compound, symmetry, system, theory, remark, result
hexagonal ZrNi₃Ge₂, P6₃/mmc, -, r2SCAN, -, electronic density of states near the Fermi level (within about 0.4 eV) 0.599 states/eV per atom
tetragonal MgPd₅Ag₂, I4/mmm, -, r2SCAN+rVV10, -, formation enthalpy -0.3 eV atom⁻¹
orthorhombic Mg₂RhIn, Cmcm, -, PBEsol, -, average volume per atom 17 Å³ per atom
TlInZn2Bi2, Cm, -, LDA, doubtful: it includes the strain energy of another functional's geometry, formation enthalpy 0.1 eV atom⁻¹
triclinic C₂H₇N₃S₂, P-1, under 2 GPa pressure, HSE06+D3(BJ), -, conduction-band effective mass 1.47 m0
SnSiTe3, P-31m, -1.5% biaxial strain in the (0001) plane, r2SCAN+rVV10, -, average volume per atom 31 Å³ per atom
NpSi2, C2/c, +1.5% biaxial strain in the (001) plane, r2SCAN, -, electronic density of states near the Fermi level (within about 0.4 eV) 0.710 states/eV per atom; maximum local spin moment 3.697 Bohr magnetons
rhombohedral Cr₅Al₂CN₂, R-3m, (11-20)-layered antiferromagnetic order, r2SCAN, -, average volume per atom 11 Å³ per atom